DFT results

formula  space group  case  method  remark  result
gaseous Ir(C2H4)2⁺  -  singlet, cation of: bis(ethylene)iridium  ωB97M-V//ωB97X-D3(BJ)  a ground state's spin is unsure; the ion may have a lower form  electronic energy difference (triplet minus singlet) 0.07 eV
OCH3-covered SiO2(101) in the α-cristobalite phase with an areal density of 4.9 OCH3/nm²  -  reaction aniline → C6H6N(CH3)* + H* (in which the surface's O-C bond parts, with what it took from the surface in brackets), A = 1.63 nm², P = 10 Pa  transition-state theory on optB88-vdW//r²SCAN+rVV10  r2SCAN+rVV10 missed its lab check on sticking probabilities; with estimated vibrations  log10 of the forward rate constant from the adsorbed state (s⁻¹) at 250 °C -13.5
β-gallium oxide  #12  N_O-Va_Ga associate, charge +3, spin 1/2, on the Ga site with 4 O at a mean 1.84 Å and the O site with 3 Ga at a mean 1.91 Å, about Cs symmetry, nucleus: Ga with 4 O at 1.83 to 1.86 Å, 5.49 Å from the atom with the most spin  r²SCAN on HSE06 geometries  -  ⁶⁹Ga quadrupole coupling constant 17.5 MHz; integrated spin magnetization in the atom's Voronoi volume 0.001 electrons
bixbyite In2O3  Ia-3  interstitial H, charge +1, C1 symmetry, local vibrational mode: the 3rd highest of 4, a bend or wag of H across its bond to O  r2SCAN  -  harmonic vibrational wavenumber 876 1/cm; harmonic wavenumber with deuterium substituted for the hydrogen atom of the defect 641 1/cm; harmonic wavenumber after ¹⁶O → ¹⁸O isotopic substitution of one oxygen atom 0.99 Å from the defect's hydrogen 874 1/cm
4H-SiC(0001) with one Si–OH bond at every outermost Si atom  -  gain peak (mostly the antisymmetric C-H stretch of CH3 bonded to Si) in the infrared difference spectrum (after less before, reacting groups only, field normal to the surface, 20 cm-1 line width) of the step O-H* + SiMe3(NMe2) → O-SiMe3* + HNMe2, 1.0 nm² surface cell  r²SCAN+rVV10  an idealized termination; the product may have lower forms  ω_harm 3090 1/cm
Hf(NH2)I on the Hf/N-terminated (100) surface of HfN  -  -  optB88-vdW//rev-vdW-DF2  the same calculation in rev-vdW-DF2 missed its lab check; the program warned about an electronic state  formation energy ΔEf with respect to solid hafnium and gaseous HI, NH3 and H2 -3.63 eV
elementary step N(CH3)3* → CH3N(CH2)CH3* + H* at the Al/Co-terminated (110) surface of CoAl  -  -  harmonic transition-state theory on RPBE//rev-vdW-DF2  -  log₁₀ of the forward rate constant kf (s⁻¹) at 200 °C 5.2; log₁₀ of the forward rate constant kf (s⁻¹) at 300 °C 6.5; log₁₀ of the forward rate constant kf (s⁻¹) at 400 °C 7.4; log₁₀(k_−1/s⁻¹), reverse step, per site with θ = 1 for each reacting adsorbate, T = 300 °C 4.6; log10 of the reactive uptake coefficient per gas-surface collision at T = 300 °C -10.2
ruthenium  #194  under uniaxial tension along [10-10], all other stress components relaxed  r2SCAN  -  ρv² of the slowest elastic wave at 12.5% elongation 56.6 GPa
HCl adsorbed on amorphous Si3N4 (F: 4.3 nm⁻², NH: 4.3 nm⁻²)  -  not dissociated, surface concentration 0.86E14 cm-2  r²SCAN+rVV10  not checked against measurements; one small patch, and a learned potential made the glass; the surface is metastable, as it has a lower form  adsorption energy, negative when adsorption is favourable -0.48 eV
a free-standing (101) film of 8 cation layers cut from polar orthorhombic (Pca21) HfO2  -  polar axis c, at -1.5% biaxial strain, with 1 × (OH⁻ added on the positive face and H⁺ added on the negative face) per 35 Å² cell  r²SCAN+rVV10  not checked against measurements  ratio of mid-film to bulk polar displacement along the bulk polar direction 109 %; in-plane polar displacement of cations relative to anions at the film centre (magnitude) 0.222 Å; mid-film polar displacement δz (cations relative to anions, z toward the positive face) 0.237 Å
reaction Mo((CH3)3CN)2(N(CH3)2)2* + H* → Mo((CH3)3CN)2(N(CH3)2)* + HN(CH3)2* on Mo(321)  -  -  rev-vdW-DF2  this method puts whole depositions too far uphill  reaction energy with each species adsorbed separately -1.36 eV
polar orthorhombic ZrO2 with Ge substituting for 6.25% of the cations  -  (111)-oriented film at -2% epitaxial strain, biaxial, one Zr30Ge2O64 special quasirandom structure, uniform switching in which polar layers become spacers and vice versa  r²SCAN+rVV10  not checked against measurements  energy offset of the reversed-polarization state from the starting state, without dopant migration 0.0 meV per formula unit; Ps along c (ΔP/2) 45.8 μC/cm2; spontaneous polarization in the film thickness direction 27.5 μC/cm2
germanium  -  Cu_Ge, μ_tot(q = 0) = 1 μB, μ_tot(q = -1) = 2 μB  HSE06  the spin is unsure  generalised configuration coordinate offset ΔQ between the 0 and -1 charge states 2.65 amu^½ Å; largest atomic displacement between the 0 and -1 charge states 0.10 Å
an isolated pair of neutral Li and Sr atoms  -  lowest electronic state found, the interaction energy over the bare nuclei's repulsion  scalar-relativistic r²SCAN  not checked against measurements  φ(r = 1.4 Å) 0.00769; φ(r = 1.5 Å) 0.00608; φ(r = 1.6 Å) 0.00492; φ(r = 1.8 Å) 0.00348; φ(r = 2 Å) 0.00248; φ(r = 2.2 Å) 0.00172
SrCu2Sb2  #129  structure optimized with r2SCAN  PBEsol + Boltzmann transport with a constant mean free path  not checked against measurements  relative resistivity change in a transverse magnetic field (orbital effect, averaged over three axes, B times mean free path of 100 T nm) 3.7 %; relative resistivity change in a transverse magnetic field (orbital effect, averaged over three axes, B times mean free path of 1000 T nm) 110 %; longitudinal orbital MR (three-axis average, field × mean free path = 100 T nm) 0.59 %; longitudinal orbital MR (three-axis average, field × mean free path = 1000 T nm) 9.2 %
the gas-phase protolysis SiH2I2 + HI → SiHI3 + H2  -  -  ωB97X-D3(BJ)  -  Si–H interatomic distance for the bond that reacts in the first reactant 1.48 Å; Mayer bond order of the first reactant's reacting silicon–hydrogen bond 0.94; Si partial charge in the first reactant (Hirshfeld scheme) 0.24 e; length of the hydrogen–iodine bond that reacts in the second reactant 1.61 Å; MBO(H–I) for the reacting bond in the second reactant 0.99
ligand-exchange pathway from TaF5 + Al(CH3)3 to Ta(CH3)F4 + Al(CH3)2F in the gas phase  -  -  ωB97X-D3(BJ)  -  Ta–F interatomic distance for the bond that reacts in the first reactant 1.85 Å; Mayer bond order of the first reactant's reacting tantalum–fluorine bond 1.07; Ta partial charge in the first reactant (Hirshfeld scheme) 1.04 e; length of the aluminum–carbon bond that reacts in the second reactant 1.96 Å; MBO(Al–C) for the reacting bond in the second reactant 1.05; aluminum partial charge in reactant 2 (Hirshfeld scheme) 0.59 e
SiGe (F-43m) with Al on 6.25% of the Si sites (1.5×10²¹ cm⁻³)  -  ordered alloy, periodic array of neutral dopants, at the undoped r2SCAN lattice, no spin-orbit coupling  r2SCAN  the same calculation in HSE06 missed its lab check  hole optical mass 0.353 m_e; unscreened plasma frequency 2.39 eV
PdAl  #198  randomly placed Al atoms on Pd sites, 6.2 defects per 100 lattice sites, i.e. 12% of the Pd sublattice, static lattice, directionally averaged  r²SCAN + Kubo-Greenwood on PBEsol geometries  not checked against measurements; over 15% unsure, as the sampled cells differ  residual (zero-temperature) resistivity 72.7 μΩ cm; specific residual resistivity of the defects ρ0/c 12 μΩ cm per % of sites
otherwise H-covered Si(110)  -  reaction SiHCl3(g) → SiHCl2* + Cl* (dissociative adsorption) at two bonded surface atoms (bare Si and bare Si), 1.25 nm² cell  r²SCAN+rVV10  this method missed its lab check on barriers  ΔE‡ (from the adsorbed state) 0.19 eV; relative energy of the transition state (zero = separated reactants) -0.18 eV; barrier for the reverse reaction 2.20 eV; overall kinetic barrier (largest cumulative energy climb between any state and a later one) 0.19 eV
the gas-phase dissociative electron attachment e⁻ + GaCp → Ga + Cp⁻  -  -  CCSD(T)//ωB97X-D3(BJ)  not checked against measurements  thermochemical threshold at 0 K 1.85 eV
the reaction SiHI2* → SiHI* + I* on Si-terminated MnP-type RhSi(011) (axes b < a < c)  -  -  rev-vdW-DF2  this method missed its lab check  transition-state energy relative to the adsorbed reactant 0.02 eV
gas-phase dissociation dmae → (CH3)2NCH2CHO + H  -  parent molecule: 2-dimethylaminoethoxyl radical  ωB97M-V//ωB97X-D3(BJ)  not checked against measurements  D_0 0.77 eV
gallium nitride  -  Pt_Ga, neutral charge state, spin moment 3 μB, defect density 1×10²⁰ cm⁻³, orientationally averaged  r²SCAN + T-matrix and Boltzmann transport  this method missed its lab check; leaves out scattering by the defect's spin or reorientation  suppression of the phonon thermal conductivity at room temperature 61 %; excess thermal resistivity at room temperature 6.6 m K/kW
B20 cobalt monosilicide  #198  Mg_Co  r2SCAN  not checked against measurements  lowest eigenvalue of the elastic dipole tensor (positive for lattice expansion) 11.6 eV; median of the three elastic dipole tensor eigenvalues (positive when the crystal tends to expand) 11.6 eV; highest principal component of the elastic dipole tensor, P_max (positive for expansion of the host) 16.4 eV
native copper oxide modeled as Cu2O(100) with 5.6 bridging OH nm⁻²  -  reaction O-H* + MoCl5 → O-MoCl4* + HCl at a full inhibitor layer of (dimethylamino)trimethylsilane (bound by SiMe3(NMe2) + H* → SiC3H9* + C2H7N; 2.8 per nm²), A = 1.43 nm², P = 10 Pa  transition-state theory on HSE06-D3(BJ)//r²SCAN+rVV10  not checked against measurements; an unconfirmed saddle; with estimated vibrations  log10 γ (γ = reaction probability per collision) at 400 °C -14.6
Ba(NH3)(OH)(H2O)6⁺ (aq)  -  distorted square antiprismatic, singlet  ωB97M-V/SMD//B3LYP-D4 with no outer waters  -  Wiberg bond index between Ba and coordinated ammonia 0.06; bond order between barium and coordinated OH⁻ from Wiberg analysis 0.04; minimum barium–water Wiberg bond index 0.03; max Wiberg BO for Ba–aqua bonds 0.04
AlBr⁺ + F + 2e⁻ channel in electron ionization of gaseous AlFBr  -  -  ωB97M-V//ωB97X-D3(BJ)  not checked against measurements  thermochemical threshold at 0 K 13.55 eV
Sn at the coherent Cu(111)/bilayer h-BN interface  -  areal solute density 1/0.66 nm⁻², commensurate 1:1 surface cells, θ = 0°, ε(BN) = 0.7%, 0.7%  r²SCAN+rVV10  not checked against measurements; an idealized interface, with no sites tried inside the BN  free-surface segregation energy of a solute from a substitutional site in bulk Cu to the Cu fracture surface (negative if bound) -1.53 eV
amorphous InGaZnO4 (cooled at 3 K/ps)  -  Ga atom (bonded to 4 O at 1.82 to 1.88 Å), defect-free, quenched sample 7  r²SCAN with semicore states  such values missed their lab check; a learned potential made the glass  gallium-71 quadrupolar coupling C_Q 26.2 MHz
the aqueous cleavage of the Si-O bond of SiF3-OSi(OSiH3)3 (a cluster model of SiO2) by H3PO4  -  3 further explicit waters, etchant at 1 mol/L, associative path  LC-ωPBE-D3(BJ)/SMD//B3LYP-D4  this method missed its lab check; in ωB97M-V/SMD it lies below a neighboring minimum, so is no barrier from that side  Gibbs free energy of the first transition state (Si-O bond formation) relative to the separated reactants at 25 °C 19.7 kJ mol⁻¹; relative free energy of the second transition structure (H transfer) at 25 °C, with the sum of the isolated reactants set to zero 29.2 kJ mol⁻¹
CH3CH2OH adsorbed on Cu(111)  -  -  detailed balance with unit sticking on rev-vdW-DF2  this method missed its lab check on binding energies  base-10 logarithm of the desorption rate constant in s⁻¹ at 200 °C 11.3; base-10 logarithm of the desorption rate constant in s⁻¹ at 300 °C 12.0; base-10 logarithm of the desorption rate constant in s⁻¹ at 400 °C 12.5